DFT results

InGaNAs (11-20) surface [No. 156], 7.4 Å film by PBEsol (remark: doubtful: it includes the strain energy of another functional's geometry) → surface energy 0.00 J/m²
ordered In0.5Ga0.5As (010) surface [No. 8], 4.1 Å film by PET-OMAD-S (machine-learned potential) → surface energy 0.49 J/m²